Simulation summary

[DFT-PBEsol] In4AlAs5 (space group I-4m2): shear modulus (VRH average) = 28.41 GPa, E_VRH = 73.32 GPa, elastic constant C11 = 102.4 GPa, elastic constant C12 = 27.75 GPa, elastic constant C13 = 45.78 GPa, elastic constant C33 = 81.90 GPa
[hybrid DFT (HSE06)] Hf2TiSiC4 (space group P3m1), at 2 GPa: a-axis lattice constant = 3.393 Å, unit cell dimension c = 10.93 Å, mass per unit volume = 7.328 g/cm3, avg. NN distance rNN = 2.012 Å, shortest C–X distance (X in the first shell) = 1.898 Å, first-shell C bond distance (max.) = 2.207 Å
[DFT (LDA)] Br2 I4 Na1 Rb2 Rh1 (space group C2/m, #12) (remark: doubtful): harmonic average of the effective mass of holes over crystal directions = 0.922 m₀
[DFT (r2SCAN)] In2 N4 Sc1 Y1 (space group R3m, #160): me* = 0.43 m₀
[DFT (r2SCAN)] Cr3 Mn1 Sn2 (space group P4mm, #99): ΔHf = 0.55 eV/atom
[DFT-PBEsol] Cu1 Hf1 Zr2 (space group P4/mmm, #123): bulk resistivity at room temperature = 36.3 μΩ-cm
[DFT (r2SCAN)] Si1 Ti1 Zr1 (space group P4/nmm, #129): ΔHf = -0.83 eV/atom
[DFT-PBEsol] Cd4 Pb1 Se5 (space group Imm2, #44), strained +3.6% in shear between [100] and [010]: calculated bandgap energy = 1.23 eV